1. MgCdSi2As4 (I-4), (101) surface, ending in half a plane of As over Mg, from the bulk band edges: HSE06 electron affinity (EA) 3.14 eV
2. BaVOF4 (Fdd2), (110) surface, ending in OF over F, from the bulk band edges: r²SCAN+U electron affinity (EA) 3.93 eV
3. CaP2Zn2 (0001) (P-3m1, No. 164), terminated by Zn over P, from the bulk band edges: HSE06 electron affinity (EA) 3.16 eV
4. LaCuOTe (lanthanum copper oxytelluride) (P4/nmm, No. 129), (101) surface plane, terminated by La over CuO, from the bulk band edges: HSE06 electron affinity (EA) 0.97 eV
5. SrGa2(P2O7)2 (P-1), (112) surface, ending in half a plane of O over O, from the bulk band edges: HSE06 electron affinity (EA) 2.42 eV
6. Mg2HgSe3 (Cc), (101) surface, ending in Mg2HgSe3 over Mg2HgSe3, from the bulk band edges: HSE06 electron affinity (EA) 4.26 eV
7. brannerite-type cobalt metavanadate (001), terminated by O over V, from the bulk band edges: r²SCAN+U electron affinity (EA) 4.35 eV
8. Ca2NbO6Rh (001) (P21/c, No. 14), terminated by 2 O over RhNb, from the bulk band edges: HSE06 electron affinity (EA) 3.35 eV
9. F6FeGa (11-20) (R-3, No. 148), terminated by 2 F over F, from the bulk band edges: HSE06 electron affinity (EA) 7.08 eV
10. CuLaMnSe3 (001) (P21/m, No. 11), terminated by Se over MnSe, from the bulk band edges: r²SCAN electron affinity (EA) 4.26 eV
11. wurtzite copper(I) hydride (21-30), terminated by CuH over CuH, from the bulk band edges: HSE06 electron affinity (EA) 3.55 eV
12. ordered AgCd0.5Zn1.5GaS4 (001) (P1, No. 1), terminated by S over 2 Zn, from the bulk band edges: HSE06 electron affinity (EA) 4.11 eV
13. BaLa2MnS5 (I4/mcm), (101) surface, ending in La over S, from the bulk band edges: HSE06 electron affinity (EA) 2.34 eV
14. BPSi2 (112) (I-42d, No. 122), terminated by BP over Si, from the bulk band edges: r²SCAN electron affinity (EA) 4.77 eV
15. Tl4V2O7 (P-3m1), (10-10) surface, ending in 2 Tl over O, from the bulk band edges: r²SCAN electron affinity (EA) 3.07 eV
16. BaSiSr (001) (Pnma, No. 62), terminated by Ba over Si, from the bulk band edges: r²SCAN electron affinity (EA) 1.78 eV